crystal  case  theory  energy of mixing from ZrSnS4 and ZrSnSe4 as such sheets [meV/atom]
Zr2Sn2SeS7  sheet  PET-MAD-S 1.6 (machine-learned potential)  -4.729